Calculated properties

US4Cl in P-1; r2SCAN+rVV10; net moment: 0.0 μB per atom
CrSbS in P2_13; r2SCAN; net moment: 1.0 μB per atom
K3SrAc2O6 in C2/m; r2SCAN; net moment: 0.1 μB per atom
Sr2Ni6B in Fm-3m; r2SCAN; net moment: 0.0 μB per atom
RbPbMoF6 in Imma; r2SCAN+U; net moment: 0.3 μB per atom
YCu2As2O4Te2 in C2/m; r2SCAN; net moment: 0.0 μB per atom
UOsGa5 in P4/mmm; r2SCAN; net moment: 0.0 μB per atom
La2Cr2Si2N in C2/m; r2SCAN; net moment: 0.0 μB per atom
Cs2TiI5 in I4mm; r2SCAN+U+rVV10; net moment: 0.0 μB per atom
K3Pu(PO4)2 in P2_1/m; r2SCAN+U; net moment: 0.4 μB per atom
MnFeTi(PO4)3 in R3c; r2SCAN+U; net moment: 0.0 μB per atom
KYb(C2O4)2·4H2O in C2/c; r2SCAN+rVV10; net moment: 0.0 μB per atom
PaNp2O6 in Immm; r2SCAN+U; net moment: 0.0 μB per atom
Tl2CuBrCl3 in Immm; r2SCAN+rVV10; net moment: 0.0 μB per atom
KEuGeSe4 in P21/m; r2SCAN+rVV10; net moment: 0.0 μB per atom
Mn4Zn5Ga2 in P2/m; r2SCAN; net moment: 0.0 μB per atom
CuNiF5 in Immm; r2SCAN+U; net moment: 0.0 μB per atom
La17Al4V9N33 in F-43m; r2SCAN; net moment: 0.0 μB per atom
Cu2MnTiS4 in I-42m; r2SCAN; net moment: 0.0 μB per atom
PdAuO2 in P6_3/mmc; r2SCAN; net moment: 0.0 μB per atom
MgNbNi2 in Fm-3m; r2SCAN; net moment: 0.1 μB per atom
AgCu2TiS4 in I-42m; r2SCAN; net moment: 0.1 μB per atom
NaAgGaF6 in P4_2nm; r2SCAN; net moment: 0.0 μB per atom
MnSeO4·5H2O in P-1; r2SCAN+U+rVV10; net moment: 0.2 μB per atom